At the r2SCAN with half a core hole level, an O atom (of a hydroxyl; neighbours In at 2.14 Å (which has 6 O), In at 2.17 Å (5 O); H at 0.967 Å; 0.97 Å from the defect) at interstitial H (charge +1; as a hydroxyl; nearest metals In at 2.6 Å, In at 2.7 Å, Ga at 3.0 Å, Ga at 3.1 Å and Zn at 3.1 Å) in low-density non-crystalline InGaZnO4 (mass density 5.24 g/cm³) (1 eV broadening, energies calibrated against the measured ZnO peak) (remark: not checked against measurements; a learned potential made the glass) shows an O K-edge absorption cross section at the 1st of 3 peaks of 1.14 Mb, a peak absorption cross section at the oxygen K edge (2nd peak out of 3) of 1.07 Mb and an O K-edge absorption cross section at the 3rd of 3 peaks of 0.48 Mb.